Simulation summary

elpasolite Na<sub>2</sub>LiAlH<sub>6</sub>, -2% [110] uniaxial strain by GGA-PBE (remark: doubtful) -> average electron effective mass 0.55 m_0